crystal & symmetry & system & method & remark & surface formation energy [J/m2] \\
\hline
Ni$_2$CuAl$_4$ & R$\bar{3}$m & (11$\bar{2}$0)-oriented surface, 8.1 Å film & DFT-r2SCAN & - & 1.6 \\
CaAgF4 & I41/a & (101) surface, 9.9 Å film & DFT-r2SCAN & doubtful: the cells may differ in a second way, such as a distortion that only some of them made, so their differences needn't come from the stated change & 0.2 \\